## Zn4Se2TeS (Pm)
DFT (r2SCAN) results
energy of mixing from Zn2SeTe and Zn2SeS in the R3m structure: 18.11 meV/atom